r2SCAN meta-GGA gives HfCo2Zn (Fm-3m) an interband ε2 (3 eV) of 13 and an interband ε2 (5 eV) of 12.

r2SCAN meta-GGA predicts that Ta3Ru5 (Cmmm) has an interband ε2 (0.5 eV) of 53, an interband ε2 (0.75 eV) of 38, an interband ε2 (1 eV) of 36, an interband ε2 (1.25 eV) of 34, an interband ε2 (1.5 eV) of 30 and an interband ε2 (2 eV) of 27.